Calculated properties

* IrCl(CO)$_2$ adsorbed on the Al/Ir-terminated IrAl(110) surface: r²SCAN+rVV10//rev-vdW-DF2 (remark: the same calculation in rev-vdW-DF2 missed its lab check) ΔE$_{form}$, energy zero set by solid Ir and CH$_4$, H$_2$O, HCl and H$_2$ gases 2.18 eV
* atomic Si adsorbed on Ni/Si-terminated NiSi(111) precovered with 2.6 Si per nm², cell cross-section 1.54 nm^2: rev-vdW-DF2 shortest bond from adsorbate Si to surface Si 2.50 Å, nearest surface Ni distance from adsorbate Si 2.53 Å
* a-SiO$_2$ with an OH site density of 4.1 sites/nm², bis(cyclopentadienyl)dimethylhafnium adsorbed on a full inhibitor layer of trimethoxy(propyl)silane (bound by Si(nPr)(OMe)3 + H* → SiC5H13O2* + CH4O; 2.8 per nm²), less one molecule per cell,, simulation cell cross-section 1.45 nm²: HSE06-D3(BJ)//r²SCAN+rVV10 (remark: not checked against measurements; one patch of a glass that a learned potential made; the slab has a lower form) molecular adsorption energy, E(surface + molecule) − E(surface) − E(molecule) -0.84 eV
* tungsten carbide (P$\bar{6}$m2), interstitial Ni (Ni$_{i}$): PBEsol on r²SCAN geometries (remark: not checked against measurements) heat of solution of Ni from bulk nickel 5.39 eV